Calculated properties

Formula  Space group  Case  Theory  Median group velocity vg of the heat carriers in the most thermally resistive direction [km/s]  κ-weighted median phonon lifetime for transport along the least conductive direction [ps]
sodium indium tungstate  P2/c  absolute temperature 300 K  DFT-r2SCAN  1.2  11